{"formula": "Zn8Au3Ba3", "sg": "C2/m", "xc": "DFT-r2SCAN", "mean net atomic charge of Ba from Bader analysis [e]": 1.24, "mean net atomic charge of Au from Bader analysis [e]": -1.10, "mean net atomic charge of Zn from Bader analysis [e]": -0.05}
{"formula": "quadruple perovskite SmCu3Mn4O12", "sg": "Im-3", "xc": "r²SCAN+U", "mean net atomic charge of Sm from Bader analysis [e]": 2.21, "mean net atomic charge of Cu from Bader analysis [e]": 1.22, "mean net atomic charge of Mn from Bader analysis [e]": 1.97, "mean net atomic charge of O from Bader analysis [e]": -1.15}
{"formula": "Ag5LaBa2O6", "sg": "C2/m", "xc": "DFT-r2SCAN", "mean net atomic charge of Ag from Bader analysis [e]": 0.45, "mean net atomic charge of Ba from Bader analysis [e]": 1.54, "mean net atomic charge of La from Bader analysis [e]": 2.02, "mean net atomic charge of O from Bader analysis [e]": -1.23}
{"formula": "Rh3MgSr3", "sg": "Cmcm", "xc": "DFT-r2SCAN", "mean net atomic charge of Sr from Bader analysis [e]": 1.25, "mean net atomic charge of Mg from Bader analysis [e]": 1.30, "mean net atomic charge of Rh from Bader analysis [e]": -1.68}
{"formula": "HfFeSn", "sg": "Cmcm", "xc": "DFT-r2SCAN", "mean net atomic charge of Hf from Bader analysis [e]": 1.12, "mean net atomic charge of Fe from Bader analysis [e]": -0.47, "mean net atomic charge of Sn from Bader analysis [e]": -0.65}
{"formula": "ZnSrAs2", "sg": "I4/mmm", "xc": "DFT-r2SCAN", "mean net atomic charge of Sr from Bader analysis [e]": 1.42, "mean net atomic charge of Zn from Bader analysis [e]": 0.50, "mean net atomic charge of As from Bader analysis [e]": -0.96}
{"formula": "Ba3MnTa4O15", "sg": "P4/mbm", "xc": "r²SCAN+U", "mean net atomic charge of Ba from Bader analysis [e]": 1.63, "mean net atomic charge of Mn from Bader analysis [e]": 2.06, "mean net atomic charge of Ta from Bader analysis [e]": 3.04, "mean net atomic charge of O from Bader analysis [e]": -1.27}
{"formula": "Al2Pt4Ni3", "sg": "C2/m", "xc": "DFT-r2SCAN", "mean net atomic charge of Ni from Bader analysis [e]": 0.11, "mean net atomic charge of Pt from Bader analysis [e]": -1.16, "mean net atomic charge of Al from Bader analysis [e]": 2.16}
{"formula": "CePt4In", "sg": "F-43m", "xc": "DFT-r2SCAN", "mean net atomic charge of Ce from Bader analysis [e]": 1.66, "mean net atomic charge of Pt from Bader analysis [e]": -0.58, "mean net atomic charge of In from Bader analysis [e]": 0.66}
{"formula": "orthorhombic SnTi3", "xc": "DFT-r2SCAN", "mean net atomic charge of Ti from Bader analysis [e]": 0.58, "mean net atomic charge of Sn from Bader analysis [e]": -1.74}
{"formula": "La8Co3Ni2", "sg": "C2/m", "xc": "DFT-r2SCAN", "mean net atomic charge of La from Bader analysis [e]": 0.92, "mean net atomic charge of Co from Bader analysis [e]": -1.49, "mean net atomic charge of Ni from Bader analysis [e]": -1.43}
{"formula": "AuTi10Sb5", "sg": "I422", "xc": "DFT-r2SCAN", "mean net atomic charge of Ti from Bader analysis [e]": 0.99, "mean net atomic charge of Au from Bader analysis [e]": -1.96, "mean net atomic charge of Sb from Bader analysis [e]": -1.60}
{"formula": "Ru2LaBaGe2", "sg": "P4mm", "xc": "DFT-r2SCAN", "mean net atomic charge of Ba from Bader analysis [e]": 1.11, "mean net atomic charge of La from Bader analysis [e]": 1.25, "mean net atomic charge of Ru from Bader analysis [e]": -0.61, "mean net atomic charge of Ge from Bader analysis [e]": -0.57}
{"formula": "Ru2Y2Ge", "sg": "C2/c", "xc": "DFT-r2SCAN", "mean net atomic charge of Y from Bader analysis [e]": 1.60, "mean net atomic charge of Ru from Bader analysis [e]": -1.32, "mean net atomic charge of Ge from Bader analysis [e]": -0.57}
{"formula": "Al2FeMn", "sg": "Pmmm", "xc": "DFT-r2SCAN", "mean net atomic charge of Mn from Bader analysis [e]": -0.54, "mean net atomic charge of Fe from Bader analysis [e]": -1.54, "mean net atomic charge of Al from Bader analysis [e]": 1.04}
{"formula": "BaB4O6F2", "sg": "Cc", "xc": "DFT-r2SCAN", "mean net atomic charge of Ba from Bader analysis [e]": 1.74, "mean net atomic charge of B from Bader analysis [e]": 2.45, "mean net atomic charge of O from Bader analysis [e]": -1.63, "mean net atomic charge of F from Bader analysis [e]": -0.86}